Calculated properties

formula, space group, case, functional, remark, result
AlCuSTe, "Cc, No. 9", point defect S_Te, r2SCAN with HSE06 band edges, -, trap level E_t − E_v (0/-2) 2.37 eV; trap depth E_c − E_t (0/-2) 0.12 eV
CdCl₃Rb, "Pnma, No. 62", point defect Clᵢ, r2SCAN+rVV10 with HSE06 band edges, -, trap level E_t − E_v (+1/0) 1.85 eV; trap depth E_c − E_t (+1/0) 3.26 eV; trap level E_t − E_v (0/-1) 2.17 eV; trap depth E_c − E_t (0/-1) 2.95 eV
2H-MoS₂, "P6₃/mmc, No. 194", O_S–Hᵢ pair, r²SCAN, -, trap level E_t − E_v (+1/0) 0.82 eV
AgZnPO4, P21/c, "N on O's site, site 4e at 0.48 0.54 0.72", r2SCAN with HSE06 band edges, -, trap level E_t − E_v (0/-1) 2.03 eV; trap depth E_c − E_t (0/-1) 1.56 eV
baddeleyite-type O₂Ti, "P2₁/c, No. 14", point defect Er_Ti, r2SCAN with HSE06 band edges, 4f levels left out, trap level E_t − E_v (0/-1) 0.42 eV; trap depth E_c − E_t (0/-1) 3.41 eV
Dy2OS2, P21/c, interstitial O, r2SCAN with HSE06 band edges, 4f levels left out, trap level E_t − E_v (+2/0) 0.45 eV; trap depth E_c − E_t (+2/0) 3.09 eV; trap level E_t − E_v (0/-2) 1.70 eV; trap depth E_c − E_t (0/-2) 1.84 eV
alpha-Al2O3, R-3c, C on Al's site next to C on O's site, r²SCAN, the host may rearrange around C_Al–C_O(+7); C_Al–C_O(+7) may not be converged; C_Al–C_O(+5) may not be converged; the host may rearrange around C_Al–C_O(+5); a level of C_Al–C_O may be missing, trap level E_t − E_v (+7/+5) -0.95 eV
Ba₂O₁₆Zr₇, "R-3, No. 148", "point defect V_O, 18f site, fractional coordinates 0.01, 0.29, 0.14", DD-RSH-CAM, further charges may be stable, trap level E_t − E_v (+2/+1) 4.50 eV; trap depth E_c − E_t (+2/+1) 1.99 eV; trap level E_t − E_v (+1/0) 4.73 eV; trap depth E_c − E_t (+1/0) 1.77 eV
CsCuS₄, "P2₁2₁2₁, No. 19", "point defect V_S, crystallographic site 4a located at 0.18, 0.9, 0.1", r2SCAN+rVV10 with HSE06 band edges, further charges may be stable, trap level E_t − E_v (0/-1) 1.76 eV; trap depth E_c − E_t (0/-1) 1.08 eV; trap level E_t − E_v (-1/-2) 2.12 eV; trap depth E_c − E_t (-1/-2) 0.72 eV
S₃Sc₂, "Fddd, No. 70", point defect Hᵢ, HSE, -, trap level E_t − E_v (+1/0) 1.97 eV; trap depth E_c − E_t (+1/0) 0.02 eV
GaP, -, V_P–Hᵢ pair, r²SCAN, v_P–H_i(-2) can rearrange into a lower defect; v_P–H_i can rearrange into a lower defect, trap level E_t − E_v (-1/-2) 1.40 eV
Hf3ZrO8, P-1, "N on O's site, site 2i at 0.05 0.48 0.62", HSE, further charges may be stable, trap level E_t − E_v (+3/+1) 1.37 eV; trap depth E_c − E_t (+3/+1) 4.14 eV; trap level E_t − E_v (+1/-1) 1.52 eV; trap depth E_c − E_t (+1/-1) 3.99 eV
SrGa12O19, P63/mmc, "Ga vacancy, site 2a at 0 0 0", HSE, "By its imaginary polar vibration the perfect crystal would distort at 0 K, and these numbers are for the undistorted form", trap level E_t − E_v (-1/-3) 1.18 eV; trap depth E_c − E_t (-1/-3) 2.81 eV
beta-Ga₂O₃, -, point defect V_Ga, PBE0, the host may rearrange around v_Ga(-2); v_Ga can rearrange into a lower defect, trap level E_t − E_v (-1/-2) 2.47 eV; trap level E_t − E_v (-2/-3) 2.52 eV
Cd₂Te₃Zn, "Cc, No. 9", "point defect V_Te, crystallographic site 4a located at 0.14, 0.08, 0.38", DD-RSH-CAM, further charges may be stable, trap level E_t − E_v (+2/0) 0.99 eV; trap depth E_c − E_t (+2/0) 1.19 eV; trap level E_t − E_v (0/-2) 1.77 eV; trap depth E_c − E_t (0/-2) 0.41 eV
AgCuS, Pnma, F on S's site, r2SCAN with HSE06 band edges, -, trap level E_t − E_v (+1/-1) 0.65 eV; trap depth E_c − E_t (+1/-1) 0.58 eV